Calculated properties

Formula & Symmetry & Case & Theory & Electron affinity (EA) [eV] \\
\hline
ThS2 & Fm-3m & (311) surface, 11.9 Å film & HSE06 & 2.98 \\
ordered In$_{0.5}$Al$_{1.5}$NAs (11$\bar{2}$0) surface & P3m1 & 5.5 Å thick layer & GGA-PBEsol & 4.56 \\